compound, space group, functional, result
rock-salt lanthanum monosulphide, -, r2SCAN+rVV10, rms displacement along one axis at 298 K (La) 0.082 Å; rms displacement along one axis at 298 K (S) 0.083 Å
Na2NiV2O4F6·2H2O, P21/c, r2SCAN+U, rms displacement along one axis at 298 K (Na) 0.129 Å; rms displacement along one axis at 298 K (Ni) 0.090 Å; rms displacement along one axis at 298 K (V) 0.085 Å; rms displacement along one axis at 298 K (O) 0.118 Å; rms displacement along one axis at 298 K (H) 0.220 Å; rms displacement along one axis at 298 K (F) 0.115 Å